* trigonal N1 Sc1 Sn1 Zr1 (P-3m1): GGA-PBEsol ΔH_f -1.4 eV/atom